First-principles data

* Mn4 O7 Si1 (P6_3, No. 173): r2SCAN+U E_f -2.29 eV/atom
* Cu1 K1 S4 Sc2 (Cmcm, No. 63): DFT-r2SCAN E_f -1.76 eV/atom
* YbBeH4 (C2/c): DFT-r2SCAN E_f -0.45 eV/atom
* V2MoTe5Se (Cm): r2SCAN+rVV10 E_f -0.41 eV/atom
* Hf2Ga3 (P4/m): DFT-r2SCAN E_f -0.49 eV/atom
* Au1 Rh3 Sc4 (P4/mmm, No. 123): DFT-r2SCAN E_f -1.01 eV/atom
* Ag2 Pd1 Y1 (I4/mmm, No. 139): DFT-r2SCAN E_f -0.48 eV/atom
* Sc1 Y5 (Cmmm, No. 65): DFT-r2SCAN E_f 0.07 eV/atom
* Al4 Ba2 In3 Mg1 (P-4m2, No. 115): DFT-r2SCAN E_f -0.34 eV/atom
* Cl5 Cs1 Pu2 (Immm, No. 71): r2SCAN+rVV10 E_f -2.34 eV/atom
* Ca2 Ga4 In1 Zn3 (P-4m2, No. 115): DFT-r2SCAN E_f -0.39 eV/atom
* Pd2RhSb (F-43m): DFT-r2SCAN E_f -0.31 eV/atom